Zr3Ru2 (P4/mmm) by r2SCAN => volume-normalized absorption cross section of a small nanosphere in water (400–700 nm) 11 μm²/μm³, volume-normalized absorption cross section of a small nanosphere in water (700–1350 nm) 4.6 μm²/μm³
tetragonal Nb2PtV (P42/mmc) by r2SCAN => Drude plasma frequency 2.68 eV, root mean square (RMS) electron velocity on the Fermi surface 2.09 ×10⁵ m/s, ρ0λ product 16.1 ×10⁻¹⁶ Ω m², minimum plasma energy ħω_p 2.43 eV, plasma frequency along the direction where it is highest 2.80 eV, ρ × λ (best axis) 15.0 ×10⁻¹⁶ Ω m²
NaAg5Cl8 (I-4) by r²SCAN+rVV10 => volume 21 Å³ per atom
monoclinic Ag2K2S4Sn (P2/c) by r²SCAN+rVV10 => per-atom electron population of the occupied Sn(5p) states 2.0, per-atom electron population of the occupied S(3p) states 4.9, occupied S 3p band centre relative to the VBM -2.21 eV
Sr3Pt2Si2 (Immm) by r2SCAN => average net Bader charge per Sr atom 1.36 e, average net Bader charge per Pt atom -2.10 e, average net Bader charge per Si atom 0.06 e
Cs2AlP3O10 (P21/c) by r2SCAN => Pugh ratio (K/G) 1.74, longitudinal sound velocity 3.97 km s⁻¹, transverse wave speed cT 2.26 km s⁻¹, mean sound speed 2.52 km s⁻¹, Debye temperature TD 295 K, glass limit of κ_lat 0.73 W/(m K)
orthorhombic FeNi5Pd12 (Cmmm) by r2SCAN => average net Bader charge per Fe atom 0.83 e, average net Bader charge per Ni atom 0.31 e, average net Bader charge per Pd atom -0.20 e
IrPSe (Pca21) by r2SCAN => DOS effective mass md* of the conduction band 0.63 m0, conduction-band effective DOS at 300 K 1.3e+19 per cm³, gap to the next-higher conduction band 0.72 eV, mh* 0.77 m0, mh* (DOS) 1.6 m0, hole effective density of states (Nv) at 300 K 4.9e+19 per cm³
tetragonal BaPd2SbSn (P4/nmm) by r2SCAN => volume 24 Å³ per atom
tetragonal AgHf8Pd3 (P4/mmm) by r2SCAN => per-atom electron population of the occupied Hf(5d) states 3.0, Hf 5d-band center vs. EF (occupied states) -1.83 eV, per-atom electron population of the occupied Pd(4d) states 9.2, Pd 4d-band center vs. EF (occupied states) -3.94 eV, per-atom electron population of the occupied Ag(4d) states 9.7, Ag 4d-band center vs. EF (occupied states) -5.43 eV
SrPt2Ga4 (Pnma) by r2SCAN => DOS at the Fermi level (SOC included) 0.37 per eV per atom
monoclinic AcBeN3Zr (P21/m) by r2SCAN => volume 14 Å³ per atom
monoclinic As2GeLa4S (P2/m) by r²SCAN+rVV10 => dNN(La–Ge) 3.05 angstrom, dNN(La–As) 3.06 angstrom, dNN(La–S) 3.06 angstrom
hexagonal IrYZn (P-62m) by r2SCAN => R(450 nm) 57 %, R(550 nm) 56 %, R(633 nm) 58 %, R(650 nm) 59 %
rhombohedral AsFeNi2O6 (R3) by r²SCAN+U => E_hull 53 meV/atom, mass density 5.88 g/cc
monoclinic BiO4Te (C2/c) by r2SCAN => Bi-site Vzz -48.4 ×10²¹ V/m², Bi-site field-gradient asymmetry parameter 0.40, modulus of the bismuth nuclear quadrupole coupling e²Qq/h 493 MHz, Bi NQR frequency ν_NQR (highest line) 81.1 MHz, Te-site Vzz 3.19 ×10²¹ V/m², Te-site field-gradient asymmetry parameter 0.48
tetragonal Cl5Cs2FSi (I4mm) by r²SCAN+SOC => magnitude of the valence-band spin splitting 0.00 meV, magnitude of the conduction-band spin splitting 0.00 meV
FrSi(P2O7)F (P21) by r2SCAN => volume 15 Å³ per atom
Sr2ZrNbO6 (P4/mmm) by r2SCAN => average net Bader charge per Sr atom 1.64 e, average net Bader charge per Zr atom 2.61 e, average net Bader charge per Nb atom 2.52 e, average net Bader charge per O atom -1.40 e
V2Ni3Ga (Cmmm) by r2SCAN => logarithmic derivative of the magnetic moment with respect to volume 1.81, bulk modulus (K) 181 GPa
monoclinic As3La4Se (P2/c) by r²SCAN+rVV10 => As 4p-band center vs. EF (occupied states) -2.39 eV, per-atom electron population of the occupied Se(4p) states 4.5, Se 4p-band center vs. EF (occupied states) -4.04 eV
monoclinic CuGa (C2/m) by r2SCAN => Drude plasma frequency 7.63 eV, root mean square (RMS) electron velocity on the Fermi surface 12.5 ×10⁵ m/s, ρ0λ product 10.9 ×10⁻¹⁶ Ω m², minimum plasma energy ħω_p 7.27 eV, plasma frequency along the direction where it is highest 7.98 eV, ρ × λ (best axis) 10.2 ×10⁻¹⁶ Ω m²
cubic Be13Sc (Fm-3c) by r2SCAN => interband imaginary permittivity ε″ at 0.5 eV 47, interband imaginary permittivity ε″ at 0.75 eV 17, interband imaginary permittivity ε″ at 1 eV 16, interband imaginary permittivity ε″ at 1.25 eV 12, interband imaginary permittivity ε″ at 1.5 eV 14, interband imaginary permittivity ε″ at 2 eV 18
ZrPtSb (Pnma) by r2SCAN => Drude plasma frequency 3.23 eV, root mean square (RMS) electron velocity on the Fermi surface 3.42 ×10⁵ m/s, ρ0λ product 17.4 ×10⁻¹⁶ Ω m², minimum plasma energy ħω_p 3.16 eV, plasma frequency along the direction where it is highest 3.32 eV, ρ × λ (best axis) 16.3 ×10⁻¹⁶ Ω m²